DFT results

Calculations on NaLa2InS5 in Cmc2_1 with r2SCAN yield an E above hull of 38 meV per atom, a cohesive energy (E_coh) of 4.75 eV atom⁻¹ and a calculated density of 4.57 g/cm^3.